Calculations on TiSi2 (Pnma) with r2SCAN meta-GGA yield a reflectivity for light of wavelength 450 nm of 52 %, a reflectivity for light of wavelength 550 nm of 53 %, a reflectivity for light of wavelength 633 nm of 55 % and a reflectivity for light of wavelength 650 nm of 56 %.

Calculations on Mg6NiIn3 (Pnnm) with r2SCAN meta-GGA yield a reflectivity for light of wavelength 450 nm of 76 %, a reflectivity for light of wavelength 550 nm of 76 %, a reflectivity for light of wavelength 633 nm of 75 % and a reflectivity for light of wavelength 650 nm of 75 %.